## Ti2Ni (I4/mcm)
HSE12s results
lowest zone-center optical phonon frequency (negative if imaginary): 125.7 cm-1

## InSb2O4Br (P4/mmm)
MACE-MPA-0 (machine-learned potential) results
Voigt–Reuss–Hill shear modulus: 34.89 GPa
Young's modulus E in the Hill approximation: 89.70 GPa
elastic modulus C11: 173.0 GPa
elastic modulus C12: 110.9 GPa
elastic modulus C13: 26.14 GPa
elastic modulus C33: 68.44 GPa

## ScPt2Cu (I4/mmm)
r²SCAN results
ρ_0λ within the basal plane: 14.38 10⁻¹⁶ Ω m²
c-axis resistivity–mean free path product: 11.41 10⁻¹⁶ Ω m²

## IrB3 (P-6m2)
GGA-PBEsol results
basal-plane ρ_e-ph at 300 K: 26.96 uOhm cm
phonon contribution to the c-axis resistivity at 300 K: 8.164 uOhm cm
electron-phonon coupling parameter: 0.823
electronic mean free path ℓ at 300 K: 4.772 nm

## Cs2YbCl4 (I4/mmm), +0.75% biaxial strain in the (001) plane
LDA results
V/N: 32.5 A^3/atom

## InGa3As2Sb2 (Amm2)
PET-MAD-S 1.6 (machine-learned potential) results
lowest zone-center optical phonon frequency (negative if imaginary): 47.75 cm-1
average lattice thermal conductivity at 300 K: 14.62 W/m-K
directionally averaged lattice thermal conductivity at 300 K without isotope scattering: 14.78 W/m-K

## NiCu2 (I4/mmm)
optB88-vdW results
density of states within about 0.2 eV of the Fermi energy: 0.666 states/eV per atom
average v_F: 4.460 10⁵ m/s

## Sr2LaYAg2Se6 (Cm)
GGA-PBEsol results
remark: without LO-TO splitting
highest-frequency Γ mode without LO–TO splitting: 194 cm-1

## YPt6Sb (P4/mmm)
GGA-PBEsol results
elastic modulus C33: 267.5 GPa
elastic modulus C44: 68.95 GPa
isotropic Poisson ratio (VRH): 0.381
polycrystalline longitudinal sound velocity: 4.011 km s⁻¹
polycrystalline transverse sound velocity: 1.758 km s⁻¹
elastic-constant Debye temperature T_D: 231.8 K

## AsSeCl (C2/m), at 2 GPa
PET-MAD-S 1.6+D3(BJ) (machine-learned potential) results
remark: without LO-TO splitting
highest-frequency Γ mode without LO–TO splitting: 280 cm-1

## LaNiBi (P63/mmc), on the lattice of LaNiSb
GGA-PBEsol results
mean nearest-neighbour (NN) spacing: 2.770 Å
Bi-site bond length averaged over the 3 nearest neighbours: 2.520 Å

## BaCdOSe (P63mc)
r²SCAN results
V/N: 25.5 A^3/atom

## YCo2SiP (I4mm)
r²SCAN+SOC results
density of states within about 0.2 eV of the Fermi energy: 0.420 states/eV per atom
largest local spin magnetic moment μ_spin: 0.709 Bohr magnetons
largest orbital moment magnitude on any atom: 0.022 Bohr magnetons

## MgVRh2 (P4/mmm)
GGA-PBEsol results
formation energy per atom: -0.44 eV per atom

## AgFeSe2 (I-42d), on the lattice of AgFeS2
r²SCAN+rVV10 results
magnetization M: 0.00 μ_B/atom

## La3RhAl3Ge2 (P-62m)
GGA-PBEsol results
elastic modulus C33: 163.0 GPa
elastic modulus C44: 76.11 GPa
isotropic Poisson ratio (VRH): 0.251
polycrystalline longitudinal sound velocity: 4.857 km s⁻¹
polycrystalline transverse sound velocity: 2.802 km s⁻¹
elastic-constant Debye temperature T_D: 331.8 K

## MgSbSe2I (C2/m)
r²SCAN results
average high-frequency dielectric constant: 7.747
static refractive index n(0) averaged over directions: 2.783

## Ni2PdSn (P4/mmm)
GGA-PBEsol results
formation energy per atom: -0.30 eV per atom

## In4GaP5 (R3m), on the lattice of In4GaAs5
HISS results
theoretical lowest direct band-gap energy E_dir: 1.059 eV
measured: unstrained Ga0.2In0.8P (alloy, F-43m): band gap 1.54 eV (single crystal, 300 K, direct, absorption)

## L11 CuNi (R-3m)
optB86b-vdW results
V/N: 11.0 A^3/atom

## PbAu2ZnGa (P3m1)
vdW-DF2 results
remark: doubtful: it relaxed to a cell whose proportions differ from the given one's by over 8%
V/N: 26.5 A^3/atom

## MgIrGa (I4mm)
r²SCAN results
remark: doubtful: differences from other cells or methods may come from unequal k-meshes, smearings or other settings
lowest zone-center optical phonon frequency (negative if imaginary): 169.1 cm-1

## PbGe7 (P-4m2)
GGA-PBEsol results
lowest zone-center optical phonon frequency (negative if imaginary): 34.12 cm-1

## ZnPbAsSb (Cc)
GGA-PBEsol results
remark: without LO-TO splitting
highest-frequency Γ mode without LO–TO splitting: 236 cm-1